A C atom (in a molecule with no bond to the surface; bonded to 3 H and O; one of 3 alike) of intact adsorbed SiPh(OMe)3 on amorphous SiO2 surface at a coverage of 4.1 OH per nm² (0.69 nm⁻² coverage) was studied in r²SCAN ΔSCF on r²SCAN+rVV10 geometries (remark: not checked against measurements; one small patch, and a learned potential made the glass; the surface is metastable, as it has a lower form), where its core-level C 1s binding-energy shift (relative to C bonded to 3 H and O in gaseous SiPh(OMe)3) equals 0.07 eV, its initial-state part of the C 1s shift (relative to C bonded to 3 H and O in gaseous SiPh(OMe)3) equals 0.70 eV and its final-state (screening) part of the C 1s shift (relative to C bonded to 3 H and O in gaseous SiPh(OMe)3) equals -0.63 eV.